Task: estimate the r²SCAN ΔSCF on r²SCAN+rVV10 geometries result for a surface N atom (bonded to 5 Mo; level with the surface's top heavy atom; one of 8 alike) of β-Mo2N (001) surface without adsorbates (remark: its lab check passed, but had no case like this).
Answer: N 1s core-electron binding energy (CEBE) from EF on a scale anchored to one measured line 397.76 eV, EB(N 1s) − EB(substrate N 1s) -0.26 eV, initial-state term of ΔEB(N 1s) relative to the substrate line -0.14 eV and N 1s XPS shift due to final-state effects, measured from the substrate's own peak -0.12 eV

Task: estimate the HISS result for amorphous InGaZnO4 with an O vacancy (simulation cell of 168 atoms, sample ID 4) (remark: a learned potential made the glass; not checked against measurements; the highest saddle's energy is only estimated).
Answer: macroscopic migration barrier, highest saddle on the easiest long-range path minus deepest-site energy, q = +2 1.65 eV

Q: What does r²SCAN on r²SCAN+rVV10 geometries give for a surface Si atom (bonded to 2 Si, and to F and N of the adsorbate; 0.5 Å above the adsorbate-free surface's top heavy atom) beside reacted NF3 (split into F2N (on Si) and F (on Si)) on Si(111) with a full monolayer of H, one bound to each top Si atom (adsorbate coverage of 0.87 per nm²) (remark: other products may be lower)?
A: The Bader effective charge of silicon in the ground state is 1.35 e and the atoms-in-molecules (AIM) charge on Si with the core vacancy present and its charge counted is 0.69 e.

Task: estimate the PBE0-D3(BJ)/SMD//B3LYP-D4 result for the aqueous cleavage of the Si-N bond of Si(SiH3)(NH2)2-NHSiH3 (a cluster model of silicon-rich nitride) by water (helped by H3PO4) (3 extra explicit H2O, [etchant] = 1 M, second alternative to the lowest path found, associative) (remark: this method missed its lab check; ωB97M-V's Si-N barriers are far below those from measured etch rates).
Answer: maximum Gibbs energy rise from the reactants or any minimum to a later transition state at 25 °C 66.9 kJ mol⁻¹